## trigonal Cd4Hg2STe5 [P3m1], +2% biaxial strain in the (0001) plane
M08-HX results
theoretical electronic band gap: 2.56 eV